First-principles data

According to r²SCAN, ordered Ba0.5Ca0.5NbO3 [Fm-3m] has a V/N of 13 Å³ per atom.
According to SCAN, rutile NbO2 [P42/mnm] (at 2 GPa) has a theoretical VBM–CBM gap of 0.0 eV. Experimentally, NbO2 (I41/a) at ambient pressure has a band gap of 0.88 eV.
At the EAM (force field) level, CoNiCu [Imm2] (-1.5% (100) biaxial strain) shows a strain energy of 5.071 meV/atom and an average in-plane stress (σxx + σyy)/2 (tensile > 0) of -4.898 GPa.
According to optB88-vdW, Zn4As2S [P4/mmm] has a D(E) averaged from about 0.2 eV below to about 0.2 eV above EF of 0.276 states/eV per atom.
At the GGA-PBE level, Na3BrI2 [P-3m1] (remark: without LO-TO splitting) shows a highest phonon wavenumber at q = 0 (without LO–TO splitting) of 175 cm^-1.
At the MS2 level, delafossite ScAgO2 [R-3m] shows a V/N of 14 Å³ per atom.
According to GGA-PBE, a two-dimensional (2D) nanosheet of WTe2 has a theoretical VBM–CBM gap of 1.1 eV.
At the MACE-MPA-0 (machine-learned potential) level, Pb2SnSe2Te [Immm] shows a lowest zone-centre optic mode frequency (negative when imaginary) of -35.93 cm^-1.